Simulation summary

Task: estimate the r2SCAN+rVV10 result for Cl-adsorbed Si(100) (θ = 1.7 Cl/nm², clean starting surface: p(2×2), buckled dimers) (1.18 nm² cell) (remark: this method missed its lab check on level shifts).
Answer: vacuum-level shift ΔE_vac from the unmodified surface, with the slab-interior potential as reference 0.24 eV

Q: What does RPBE//r2SCAN+rVV10 give for hydroxylated monoclinic HfO2(-111) (2.3 terminal + 2.3 bridging OH nm⁻²) after adsorbing 0.8 HCl nm⁻² (1.31 nm² cell)?
A: The vacuum-level shift ΔE_vac from the unmodified surface, with the slab-interior potential as reference is 0.25 eV.